When the (311) surface of Ir2Si [Fm-3m] (11.8 Å film) is calculated with r2SCAN, the calculated bandgap energy is 0.00 eV.
We ran HSE12s on the Ta-Mo compound Ta2Mo5 [R-3m] and found that its calculated bandgap energy is 0.00 eV.